[HSE06-D3//r2SCAN+rVV10] AlMe3 adsorbed on Si(100)-(2×1), with one OH and one H on each dimer, and every OH on the same side of the row, coverage 0.85 per nm², reacted: split into AlC2H7O (with OH from the surface, on O) and CH3 (on Si), 1 Al-C bond opened (remark: not checked against measurements; counts from the monomer, though the vapour can be largely dimers; other products may be lower): energy change on reactive adsorption of the gas-phase molecule (negative if exothermic) = -1.95 eV
[vdW-DF2] hexafluorobutadiene adsorbed on Ru(0001), with a full layer of H in fcc hollows, coverage 0.99 per nm², reacted: C4HF6 (with H from the surface, on Ru), 1 C-F bond opened and 1 C-F bond formed (remark: not checked against measurements; other products may be lower): energy change on reactive adsorption of the gas-phase molecule (negative if exothermic) = -1.26 eV
[rev-vdW-DF2] RuCp2 adsorbed on bare Co(0001), coverage 1.19 per nm², reacted: split into RuC10H9 (on Co) and H (on Co), 1 C-H bond opened (remark: the same calculation in r2SCAN+rVV10 missed its lab check; other products may be lower): energy change on reactive adsorption of the gas-phase molecule (negative if exothermic) = -1.10 eV
[rev-vdW-DF2] Ta(NMe2)5 adsorbed on bare C54-TiSi2(001), coverage 0.64 per nm², reacted: split into TaC8H24N4 (on Si and Ti) and C2H6N (on Ti), 1 Ta-N bond opened (remark: not checked against measurements; the thin slab distorts; the surface is metastable, as it has a lower form; other products may be lower): energy change on reactive adsorption of the gas-phase molecule (negative if exothermic) = -3.47 eV
[HSE06-D3//r2SCAN+rVV10] HCl adsorbed on a clean amorphous InGaZnO4 surface, coverage 0.86 per nm², reacted: split into Cl (on Zn) and H (on O), 1 Cl-H bond opened (remark: not checked against measurements; one small patch, and a learned potential made the glass; other products may be lower): energy change on reactive adsorption of the gas-phase molecule (negative if exothermic) = -2.63 eV
[rev-vdW-DF2//r2SCAN+rVV10] HfBr4-adsorbed hydroxylated m-HfO2 (-111) surface, 2.3 bridging and 2.3 terminal OH groups/nm², coverage 0.76 per nm², reacted: split into HfBr3 (on Hf and O) and Br (on Hf), 1 Br-Hf bond opened (remark: not checked against measurements; other products may be lower): energy change on reactive adsorption of the gas-phase molecule (negative if exothermic) = -2.70 eV
[r2SCAN+rVV10] TiN(111) with 1 ML NH on the next N sites and adsorbed F2, coverage 1.08 per nm², reacted: split into 2 × F (on Ti), 1 F-F bond opened (remark: not checked against measurements; an idealized termination): energy change on reactive adsorption of the gas-phase molecule (negative if exothermic) = -7.26 eV
[r2SCAN+rVV10] EtSH adsorbed on dried amorphous SiO2, with strained, exposed Si and 1.4 free OH per nm², coverage 0.69 per nm², reacted: split into C2H5S (on Si) and H (on O), 1 S-H bond opened (remark: this method missed its lab check; one small patch, and a learned potential made the glass; the surface is metastable, as it has a lower form; other products may be lower): energy change on reactive adsorption of the gas-phase molecule (negative if exothermic) = -1.24 eV
[ωB97M-V//r2SCAN+rVV10] SiH3Cl/anatase-TiO2(101), clean surface, coverage 0.86 per nm², reacted: split into SiH3 (on O) and Cl (on Ti), 1 Si-Cl bond opened (remark: not checked against measurements; other products may be lower): energy change on reactive adsorption of the gas-phase molecule (negative if exothermic) = -1.22 eV
[rev-vdW-DF2//r2SCAN+rVV10] HCl adsorbed on bare Si0.5Ge0.5(100), with buckled dimers (p(2×2)), coverage 0.82 per nm², reacted: split into Cl (on Si) and H (on Ge), 1 Cl-H bond opened (remark: the same calculation in r2SCAN+rVV10 missed its lab check; one random arrangement of the alloy; other products may be lower): energy change on reactive adsorption of the gas-phase molecule (negative if exothermic) = -2.09 eV
[RPBE-D3//r2SCAN+rVV10] AlMe3 adsorbed on bare Ge(111), with adatoms and rest atoms (2×2), coverage 0.60 per nm², reacted: split into AlC2H6 (on Ge) and CH3 (on Ge), 1 Al-C bond opened (remark: the same calculation in r2SCAN+rVV10 missed its lab check; counts from the monomer, though the vapour can be largely dimers; other products may be lower): energy change on reactive adsorption of the gas-phase molecule (negative if exothermic) = -1.31 eV
[RPBE] Ge2H6 adsorption complex on clean Cu(111), coverage 1.14 per nm², reacted: split into Ge2H5 (on Cu) and H (on Cu), 1 Ge-H bond opened (remark: the same calculation in r2SCAN+rVV10 missed its lab check; other products may be lower): energy change on reactive adsorption of the gas-phase molecule (negative if exothermic) = -0.32 eV
[r2SCAN+rVV10] atomic N adsorbed on 4H-SiC(0001), with one OH on each top Si atom, coverage 1.02 per nm², reacted: NH (with H from the surface, on O) (remark: not checked against measurements; an idealized termination; other products may be lower): energy change on reactive adsorption of the gas-phase molecule (negative if exothermic) = -1.42 eV
[r2SCAN+rVV10] MoO2Cl2 adsorption complex on clean Mo(110), coverage 0.89 per nm², reacted: split into MoCl (on Mo), 2 × O (on Mo) and Cl (on Mo), 2 Mo-O and 1 Mo-Cl bonds opened (remark: this method missed its lab check; other products may be lower): energy change on reactive adsorption of the gas-phase molecule (negative if exothermic) = -5.89 eV
[r2SCAN+rVV10] SiBr4 on amorphous Al2O3 with 7.2 OH/nm², coverage 0.90 per nm², reacted: split into SiOHBr3 (with OH from the surface, unbound) and Br (on Al), 1 Br-Si bond opened (remark: not checked against measurements; one small patch, and a learned potential made the glass; the surface is metastable, as it has a lower form; other products may be lower): energy change on reactive adsorption of the gas-phase molecule (negative if exothermic) = -1.66 eV
[rev-vdW-DF2] SiH3 adsorption complex on clean Rh(111), coverage 1.01 per nm², reacted: split into SiH (on Rh) and 2 × H (on Rh), 2 Si-H bonds opened (remark: the same calculation in r2SCAN+rVV10 missed its lab check): energy change on reactive adsorption of the gas-phase molecule (negative if exothermic) = -4.60 eV